Simulation summary

compound & system & method & remark & energy change from the bare film (per pair of charges put on the faces, taking up H2O, negative if favorable) [eV] \\
\hline
polar o-phase (Pca21) ZrO$_2$ (001) film with 6 layers of metal ions and vacuum on both sides & polar axis c, at -1.5% biaxial strain, with 1 × (OH⁻ added on the positive face and H⁺ added on the negative face) per 26 Å² cell & PBEsol on r²SCAN+rVV10 geometries & not checked against measurements; rough, as the bare film leaves this phase & -0.569 \\